RuWO5 (Amm2, no. 38), (010) face, 5.9 Å film
functional: GGA-PBEsol
mean distance to the nearest neighbour: 1.869 Å
distance between the film's outermost nuclei: 4.828 Å
shortest distance between two atoms: 1.817 Å

hexagonal gadolinium(III) oxide, (0001) face, 5.8 Å film
functional: DFT-LDA
mean distance to the nearest neighbour: 2.283 Å
distance between the film's outermost nuclei: 4.097 Å
shortest distance between two atoms: 2.215 Å

titanium(IV) oxide (TiO2) (Pnma, no. 62), (001) face, 4.5 Å film
functional: GGA-PBEsol
mean distance to the nearest neighbour: 1.851 Å
distance between the film's outermost nuclei: 3.219 Å
shortest distance between two atoms: 1.803 Å

ordered Ga0.75Al0.25As (Cm, no. 8), (010) face, 4.1 Å film
functional: GGA-PBE
mean distance to the nearest neighbour: 2.433 Å
distance between the film's outermost nuclei: 2.558 Å
shortest distance between two atoms: 2.424 Å

In2GaAlAs4 (Cm, no. 8), (010) face, 4.2 Å film
functional: GGA-PBE
mean distance to the nearest neighbour: 2.485 Å
distance between the film's outermost nuclei: 2.881 Å
shortest distance between two atoms: 2.425 Å

bcc gold, (111) face, 9.4 Å film
functional: GGA-PBEsol
mean distance to the nearest neighbour: 2.714 Å
distance between the film's outermost nuclei: 8.016 Å
shortest distance between two atoms: 2.667 Å

cotunnite (PbCl2) (Pnma), (010) surface, 9.0 Å film
functional: r²SCAN
mean distance to the nearest neighbour: 2.767 Å
distance between the film's outermost nuclei: 7.890 Å
shortest distance between two atoms: 2.711 Å

ordered Ba0.5Sr0.5F2 (R-3m, no. 166), (11-20) face, 4.3 Å film
functional: GGA-PBE
mean distance to the nearest neighbour: 2.447 Å
distance between the film's outermost nuclei: 2.310 Å
shortest distance between two atoms: 2.403 Å

GeBiSbTe4 (R3m, no. 160), sheet, 2 layers
functional: r2SCAN+rVV10
mean distance to the nearest neighbour: 3.005 Å
height between the outermost atoms: 24.89 Å
mean spacing of the layers: 13.99 Å

scandium(III) oxide (Sc2O3) (R-3c, no. 167), (0001) face, 4.7 Å film
functional: GGA-PBEsol
mean distance to the nearest neighbour: 1.946 Å
distance between the film's outermost nuclei: 3.401 Å
shortest distance between two atoms: 1.909 Å

rock-salt scandium(III) nitride (Fm-3m, no. 225), (001) face, 8.9 Å film
functional: GGA-PBEsol
mean distance to the nearest neighbour: 2.175 Å
distance between the film's outermost nuclei: 6.609 Å
shortest distance between two atoms: 2.165 Å

MnP-type palladium monosilicide, (001) face, 6.2 Å film
functional: GGA-PBE
mean distance to the nearest neighbour: 2.439 Å
distance between the film's outermost nuclei: 5.032 Å
shortest distance between two atoms: 2.433 Å

Sr4As2O (I4/mmm, no. 139), (100) face, 4.9 Å film
functional: GGA-PBE
mean distance to the nearest neighbour: 2.747 Å
distance between the film's outermost nuclei: 2.764 Å
shortest distance between two atoms: 2.442 Å

corundum-type vanadium trioxide, (0001) face, 7.2 Å film
functional: GGA-PBE
mean distance to the nearest neighbour: 1.879 Å
distance between the film's outermost nuclei: 5.967 Å
shortest distance between two atoms: 1.787 Å

Ni2MnGa (I4/mmm, no. 139), (100) face, 5.7 Å film
functional: GGA-PBE
mean distance to the nearest neighbour: 2.478 Å
distance between the film's outermost nuclei: 4.022 Å
shortest distance between two atoms: 2.395 Å

ordered W0.5Mo0.5 (Cmmm, no. 65), (010) face, 4.5 Å film
functional: GGA-PBE
mean distance to the nearest neighbour: 2.583 Å
distance between the film's outermost nuclei: 2.116 Å
shortest distance between two atoms: 2.531 Å

ordered WS1.5Se0.5 (Cm, no. 8), sheet, 1 layer
functional: PBE+D3(BJ)
mean distance to the nearest neighbour: 2.429 Å
height between the outermost atoms: 3.312 Å
lattice constant a: 3.189 Å
lattice constant b: 5.517 Å

perovskite yttrium orthoscandate, (100) face, 5.7 Å film
functional: GGA-PBE
mean distance to the nearest neighbour: 2.041 Å
distance between the film's outermost nuclei: 4.599 Å
shortest distance between two atoms: 1.978 Å

CsRbI2 (R-3m), (11-20) surface, 8.1 Å film
functional: GGA-PBE
mean distance to the nearest neighbour: 3.730 Å
distance between the film's outermost nuclei: 5.412 Å
shortest distance between two atoms: 3.660 Å

PtTe (R-3m, no. 166), (11-20) face, 7.9 Å film
functional: GGA-PBE
mean distance to the nearest neighbour: 2.606 Å
distance between the film's outermost nuclei: 6.254 Å
shortest distance between two atoms: 2.593 Å

AgCrSe2 (R3m), (11-20) surface, 3.8 Å film
functional: GGA-PBE
mean distance to the nearest neighbour: 2.470 Å
distance between the film's outermost nuclei: 2.482 Å
shortest distance between two atoms: 2.403 Å

K4ZnP2 (R-3m, no. 166), (11-20) face, 11.3 Å film
functional: GGA-PBE
mean distance to the nearest neighbour: 2.784 Å
distance between the film's outermost nuclei: 8.649 Å
shortest distance between two atoms: 2.222 Å

HfCoNiSi2 (I-4m2), (100) surface, 7.5 Å film
functional: GGA-PBE
mean distance to the nearest neighbour: 2.321 Å
distance between the film's outermost nuclei: 6.029 Å
shortest distance between two atoms: 2.201 Å

Heusler MnCo2Si (Fm-3m), (110) surface, 7.8 Å film
functional: DFT-LDA
mean distance to the nearest neighbour: 2.323 Å
distance between the film's outermost nuclei: 6.017 Å
shortest distance between two atoms: 2.259 Å

ordered Ga0.5Al0.5N (Pmn2_1, no. 31), (100) face, 9.4 Å film
functional: GGA-PBEsol
mean distance to the nearest neighbour: 1.861 Å
distance between the film's outermost nuclei: 7.963 Å
shortest distance between two atoms: 1.790 Å

In2GaAlSb4 (R3m, no. 160), (11-20) face, 4.6 Å film
functional: GGA-PBE
mean distance to the nearest neighbour: 2.718 Å
distance between the film's outermost nuclei: 3.122 Å
shortest distance between two atoms: 2.645 Å

boron monophosphide (BP), (110) film, about 8 Å thick, with Sb for the outermost P
functional: DFT-LDA
mean distance to the nearest neighbour: 1.944 Å
height between the outermost atoms: 7.466 Å
distance from a replaced site to the nearest atom of the rest of the film: 2.163 Å

AgRhO2 (P6_3/mmc, no. 194), (10-10) face, 7.9 Å film
functional: GGA-PBEsol
mean distance to the nearest neighbour: 2.023 Å
distance between the film's outermost nuclei: 6.896 Å
shortest distance between two atoms: 1.974 Å

ordered Mg0.6Cd0.4O (Immm, no. 71), (010) face, 4.4 Å film
functional: GGA-PBEsol
mean distance to the nearest neighbour: 2.145 Å
distance between the film's outermost nuclei: 2.382 Å
shortest distance between two atoms: 2.069 Å

MnBi2Te4 (R-3m, no. 166), sheet, 2 layers
functional: PBE+D3(BJ)
mean distance to the nearest neighbour: 2.971 Å
height between the outermost atoms: 24.32 Å
mean spacing of the layers: 13.49 Å

MnPd4Zn (P2_1/m, no. 11), (010) face, 8.3 Å film
functional: GGA-PBE
remark: not the ground state
mean distance to the nearest neighbour: 2.590 Å
distance between the film's outermost nuclei: 6.274 Å
shortest distance between two atoms: 2.544 Å

elemental ruthenium (Ru), (0001) face, 10.6 Å film
functional: GGA-PBEsol
mean distance to the nearest neighbour: 2.585 Å
distance between the film's outermost nuclei: 8.363 Å
shortest distance between two atoms: 2.571 Å